DFT results

Task: estimate the r²SCAN on HSE06 geometries result for the Vac(C)-Be(C) associate in cubic diamond (C) (charge -1, spin 1/2, about Cs symmetry, nucleus: C with 3 C at 1.51 to 1.53 Å, 2.69 Å from the atom with the most spin, mean of 2 alike) (remark: in a test radical the isotropic part was over 25% off the all-electron value).
Answer: ¹³C isotropic hyperfine parameter a_iso 94.4 MHz and b(¹³C) (where A∥ = a + 2b) 16.6 MHz

Task: estimate the PBEsol on HSE06 geometries result for a Pt(Si) center in 4H-SiC (4H polytype, charge -2, spin 1, on the hexagonal site of Si, about C3v symmetry, nucleus: C with 4 Si at 1.87 to 1.90 Å, 4.78 Å from the atom with the most spin, mean of 6 alike) (remark: the ground state is unsure; a mean over unlike nuclei or directions).
Answer: ¹³C isotropic hyperfine parameter a_iso 10.1 MHz, b(¹³C) (where A∥ = a + 2b) 1.57 MHz and N↑ − N↓ in the atom's Voronoi cell 0.030 electrons

Task: estimate the HSE06 result for C on Al's site next to Zn on Al's site in α-Al2O3 (R-3c) (charge +1, spin 1/2, about C1 symmetry, nucleus: C with 3 O at 1.28 to 1.30 Å, part of the defect, 2.83 Å from the atom with the most spin).
Answer: ¹³C isotropic hyperfine parameter a_iso -0.10 MHz, b(¹³C) (where A∥ = a + 2b) 0.79 MHz and N↑ − N↓ in the atom's Voronoi cell 0.000 electrons

Task: estimate the DD-PBE0 on HSE06 geometries result for the W(Hf)-C(O) associate in monoclinic HfO2 (P21/c) (charge -1, spin 1/2, on the O site with 4 Hf at a mean 2.20 Å, about C1 symmetry, nucleus: C with 1 W at 1.85 Å and 3 Hf at 2.26 to 2.32 Å, part of the defect, 1.85 Å from the atom with the most spin).
Answer: ¹³C isotropic hyperfine parameter a_iso -11.8 MHz, b(¹³C) (where A∥ = a + 2b) 3.95 MHz and N↑ − N↓ in the atom's Voronoi cell -0.051 electrons